- KAuTe2 (P4/mbm), (100) surface, 12.1 Å film: DFT (PBEsol) ionization potential 5.04 eV
- Mg₅Y (101) surface (P4/mmm), thickness t = 10.0 Å: DFT (PBEsol) work function 3.65 eV
- LaRuSi₂ (010) surface (P2₁/m), thickness t = 8.2 Å: DFT (PBEsol) work function 3.75 eV
- SrCu₂As₂, thin film exposing the (100) face, thickness t ≈ 11 Å (ordered-cell indices), Ag substitution at the outermost Cu sites: HISS theoretical band gap 0.00 eV
- ScMnGe (P4/nmm), (001) surface, 6.7 Å film: DFT (r2SCAN) (remark: doubtful) work function 2.93 eV
- NbIrCu₄ (F4̄3m), point defect Nb(Cu)[0], 24-atom simulation cell, with respect to the elemental phases: MACE-MPA-0 (machine-learned potential) formation energy 1.51 eV
- RhCo₂Pt, thin film exposing the (100) face, thickness ~7 Å, Al replacing the outermost Co atoms: DFT (r2SCAN) work function 4.79 eV
- RbBrF₂ (R3̄m): DFT (PBEsol) hole mass (harmonic mean over directions) 2.726 m_e, elastic constant C11 20.75 GPa, elastic constant C12 11.39 GPa, elastic constant C13 12.80 GPa, elastic constant C33 22.61 GPa
- Au₅Cu₆Zn (Immm), point defect Hg(Au) (site 2 of 3), on 1 of 15 sublattice sites: DFT (PBEsol) substitution energy 0.42 eV
- FeN₂ (Pnnm), point defect Zn(Fe), on 1 of 8 sublattice sites: DFT (r2SCAN) substitution energy 0.70 eV
- Ba₂SrPbSe₄ (P2/m), point defect Sr(Ba)[0] (site 1 of 2), calculated in a cell of 32 atoms: DFT (r2SCAN) mean outward shift of the defect site's first shell of neighbours -0.099 Å, largest shift of a host atom 0.162 Å
- AgZnGaS₃ (010) surface (Cm), thickness t = 5.7 Å: hybrid DFT (HSE06) ionization potential 6.55 eV